Simulation summary

Q: What does OFR2 give for the Mg-In compound MgIn<sub>2</sub> (P-62m) (remark: doubtful: it includes the strain energy of another functional's geometry)?
A: The heat of formation is 0.0 eV per atom.